Mg₂VN₃ in Cmc2₁ by PBEsol -> computed Eg (direct) 2.22 eV
Nb₄VO₁₂ in P1 by r2SCAN+U -> modulus of rigidity (G) 57 GPa, E-modulus 142 GPa